Calculated properties

- C on O's site near the interface of amorphous HfO2 on amorphous InGaZn4O7, 6.2 Å into the amorphous InGaZn4O7 from interface 1: TASK (remark: one site in one model; one charge is only metastable; includes a wider rearrangement of the stack; an unsure charge correction; the same calculation in HSE06 missed its lab check) thermodynamic transition level ε(+6/+5) relative to the valence band maximum of amorphous InGaZn4O7 4.31 eV
- substitutional tin (Sn_Zn) near the interface in an amorphous Al2O3-on-InGaZn4O7 stack, both layers amorphous, 1.4 Å into the amorphous InGaZn4O7 from interface 2, at a site bonded to 4 O: HSE06 (remark: one site in one model; one charge is only metastable; the glass itself may hold the carrier; includes a wider rearrangement of the stack; not converged with the cell's size; this method missed its lab check) thermodynamic transition level ε(+2/+1) relative to the valence band maximum of amorphous InGaZn4O7 2.69 eV, trap level (+2/+1) below EC of a-InGaZn4O7 -0.21 eV, thermodynamic transition level ε(+2/+1) relative to the valence band maximum of amorphous Al2O3 2.83 eV, trap level (+2/+1) below EC of a-Al2O3 2.61 eV